## CaCo2Sn2(101) (space group I4/mmm, no. 139), 3.9 Å thick film
GGA-PBEsol results
computed band gap Eg: 0.00 eV

## Sr2ScZrO6 (space group P2_1/c, no. 14)
GGA-PBEsol results
computed band gap Eg: 0.00 eV